Calculated properties

[PET-OMAD-S (machine-learned potential)] rhombohedral ZrSi6C5Ge2 (R3m) (remark: without LO-TO splitting): highest Γ-point phonon frequency = 873 cm⁻¹
[PBE+D3(BJ)] orthorhombic BaPbPI (Pmm2) (remark: without LO-TO splitting): highest Γ-point phonon frequency = 263 cm⁻¹